First-principles data

Within PBEsol, Co₂Ni₂Pd (R3̄m) is found to have a volume of 11.4 Å³ per atom. Experimentally, CsCl (Pm-3m) has a band gap of 8.1 eV. rock-salt CsCl (Fm-3m) was studied in PBE, where its computed band gap equals 4.84 eV. Pb3SSe2 (P-3m1) was studied in PBEsol, where its lattice constant a equals 4.267 Å, its lattice constant c equals 10.45 Å, its density equals 8.180 g/cm³ and its mean distance to the nearest neighbour equals 3.004 Å. corundum-type Mg₄O₉Ta₂ ((112̄0) in-plane biaxial strain of +2.4%, no out-of-plane cell relaxation) was studied in HSE06@PBE, where its computed band gap equals 6.14 eV. Within PBE, InAs (indium arsenide) ((001) in-plane biaxial strain of +2%, no out-of-plane cell relaxation) is found to have a mean distance to the nearest neighbour of 2.709 Å, a shortest distance from In to its first shell of neighbours of 2.709 Å and a longest distance from In to its first shell of neighbours of 2.709 Å. Within PBEsol, MoRuV₂ (Fm3̄m) (pressure: 3 GPa) is found to have a density of states within about 0.2 eV of the Fermi level of 0.520 states/eV per atom. Within r²SCAN, HfLa₂N₂O₂ (P6̄m2) is found to have a mean electron mass of 0.96 electron masses. Within PBEsol+D3, ordered ZnS₀.₅Se₀.₅ (P3m1) is found to have a hole mass (harmonic mean over directions) of 0.335 m_e. Cl₆MoV (P3̄1m) (+1% isotropic strain within the (101̄0) plane) was studied in rVV10, where its net moment equals 0.47 μB per atom. Within MACE-MPA-0 (machine-learned potential), BeCaO₂ (I4̄2d) is found to have a volume of 10.4 Å³ per atom. Al₄Mn (Im3̄m) (at the lattice parameters of MnGa₄) was studied in PBEsol, where its density of states within about 0.4 eV of the Fermi level equals 0.473 states/eV per atom and its largest spin moment on one atom equals 0.778 μB. Within PBEsol, Ti2CSi (Pmm2) (+2.4% biaxial strain in the (001) plane, other dimensions held) is found to have a density of states within about 0.2 eV of the Fermi level of 0.613 states/eV per atom, a mean Fermi velocity of 2.268 10⁵ m/s, an energy relative to the unstrained cell of 15.19 meV/atom and a mean in-plane stress, positive in tension of 8.239 GPa. Sn4Se5S3 (Cm) (-2% biaxial strain in the (010) plane) was studied in r²SCAN, where its lattice constant a equals 12.87 Å, its lattice constant b equals 7.616 Å, its lattice constant c equals 7.540 Å, its density equals 5.318 g/cm³, its mean distance to the nearest neighbour equals 2.623 Å and its shortest distance from S to its first shell of neighbours equals 2.569 Å. Within r²SCAN, ScBi (Fm-3m) is found to have a density of states within about 0.2 eV of the Fermi level of 0.157 states/eV per atom and a mean Fermi velocity of 6.279 10⁵ m/s. Within PBE, C15 Co₂Sc is found to have a density of states within about 0.2 eV of the Fermi level of 1.118 states/eV per atom, a spin polarisation near the Fermi level of -47.81 % and a largest spin moment on one atom of 1.087 μB. Within WC, NaCl-type tin antimonide (uniaxially strained by +1% along [001], zero transverse strain) is found to have a density of states within about 0.2 eV of the Fermi level of 0.477 states/eV per atom and a mean Fermi velocity of 13.10 10⁵ m/s. Within PET-OMat-S (machine-learned potential), fcc niobium dihydride is found to have a lowest optical phonon at the zone centre (negative if imaginary) of 1084 cm⁻¹. ordered GaP₀.₂As₀.₈ (R3m) was studied in PBE, where its hole mass (harmonic mean over directions) equals 0.100 m_e. A freestanding sheet of Sb₂Se₂Te was studied in PBE, where its electron affinity equals 4.78 eV. Within PET-OMat-S (machine-learned potential), BeGeP₂ (I4̄2d) (-1.5% strain applied along the [001] axis) is found to have an energy relative to the unstrained cell of 1.396 meV/atom and a uniaxial stress, positive in tension of -1.699 GPa. BiSbSeTe₂ (Cm) (-0.8% strain applied along the [100] axis) was studied in r²SCAN+D3(BJ), where its longest distance from Se to its first shell of neighbours equals 3.276 Å and its mean transverse strain equals 0.161 %. Li2TaNbO6 (R3) (-1% uniaxial strain along [0001]) was studied in PBE (remark: doubtful), where its mean electron mass equals 1.49 electron masses. SrPbTi2O6 (P4/mmm) was studied in PBE, where its volume equals 12.4 Å³ per atom. Within PBE, O₈ScTa₂Y (C2) (remark: doubtful) is found to have a hole mass (harmonic mean over directions) of 2.101 m_e.